First-principles data

Crystal & Space group & Method & Electron density-of-states effective mass [m₀] & CB effective density of states at 300 K [cm^-3] & Energy separation to the next conduction band of the same spin [eV] & Hole density-of-states effective mass [m₀] & Effective density of states for holes at T = 300 K [cm^-3] & Separation of the two highest valence bands in the VBM spin channel [eV] \\
\hline
Cs3RuOF5 & I4mm & r2SCAN & 9.0 & 6.8e+20 & 0.00 & 25 & 3.2e+21 & 0.38 \\